{"formula": "Ca3Au3In", "sg": "Cmcm", "case": "(041) surface", "xc": "r2SCAN", "work function [eV]": 3.2}
{"formula": "(021)-oriented monoclinic CaSi2Zn2 surface", "sg": "C2/m, #12", "xc": "r2SCAN+rVV10", "work function [eV]": 4.3}
{"formula": "(100)-oriented tetragonal Hf3MgN4 surface", "sg": "I4/mmm, #139", "xc": "r2SCAN", "work function [eV]": 1.9}
{"formula": "(100)-oriented monoclinic GaIrLa2 surface", "sg": "P2_1/m, #11", "xc": "r2SCAN", "work function [eV]": 3.0}
{"formula": "ZrTi2O", "sg": "Cmmm", "case": "(001) surface", "xc": "r2SCAN", "work function [eV]": 3.7}
{"formula": "(001)-oriented tetragonal BLaNNi surface", "sg": "P4/nmm, #129", "case": "no spin", "xc": "r2SCAN", "work function [eV]": 2.1}
{"formula": "(10-1)-oriented monoclinic Ba2GaNSn surface", "sg": "P2_1/m, #11", "xc": "r2SCAN", "work function [eV]": 3.1}
{"formula": "(10-12)-oriented hexagonal AlC3Ti4 surface", "sg": "P6_3/mmc, #194", "xc": "LDA", "work function [eV]": 3.8}
{"formula": "Ta6Nb", "sg": "R-3", "case": "(32-51) surface", "xc": "r2SCAN", "work function [eV]": 4.2}
{"formula": "(01-18)-oriented rhombohedral C2TaV2 surface", "sg": "R-3m, #166", "xc": "r2SCAN", "work function [eV]": 3.8}
{"formula": "(041)-oriented orthorhombic FeMn2Pb3 surface", "sg": "Cmmm, #65", "xc": "r2SCAN", "work function [eV]": 4.0}
{"formula": "(10-10)-oriented hexagonal AlFe3Nb2 surface", "sg": "P6_3/mmc, #194", "xc": "r2SCAN", "work function [eV]": 4.3}
{"formula": "(11-21)-oriented hexagonal B2Ru3Th surface", "sg": "P6/mmm, #191", "xc": "r2SCAN", "work function [eV]": 3.8}
{"formula": "(11-23)-oriented rhombohedral OsTa2V3 surface", "sg": "R-3m, #166", "xc": "r2SCAN", "work function [eV]": 4.3}
{"formula": "(111)-oriented β-AuTi3 surface", "xc": "r2SCAN", "work function [eV]": 3.5}
{"formula": "(10-10)-oriented hexagonal PrPt5 surface", "sg": "P6/mmm, #191", "xc": "r2SCAN", "work function [eV]": 3.4}
{"formula": "(001)-oriented tetragonal Al4CoLu2Si2 surface", "sg": "I4/mmm, #139", "case": "no spin", "xc": "r2SCAN", "work function [eV]": 2.9}
{"formula": "Ta3Al", "sg": "Pm-3n", "case": "(221) surface", "xc": "r2SCAN+rVV10", "work function [eV]": 4.1}
{"formula": "Hf3Re", "sg": "Immm", "case": "(013) surface", "xc": "PBEsol", "work function [eV]": 3.8}
{"formula": "Ni4Si", "sg": "I4/m", "case": "(231) surface, no spin", "xc": "r2SCAN", "work function [eV]": 5.0}
{"formula": "(21-30)-oriented hexagonal DyHg3 surface", "sg": "P6_3/mmc, #194", "xc": "r2SCAN", "work function [eV]": 4.0}
{"formula": "(021)-oriented orthorhombic C4Nb3Zr surface", "sg": "Cmmm, #65", "xc": "r2SCAN", "work function [eV]": 3.4}
{"formula": "(10-12)-oriented trigonal Cr5Si surface", "sg": "P-3m1, #164", "case": "no spin", "xc": "PBEsol", "work function [eV]": 4.2}
{"formula": "(111)-oriented tetragonal PbSn3 surface", "sg": "P-4m2, #115", "xc": "r2SCAN+rVV10", "work function [eV]": 4.2}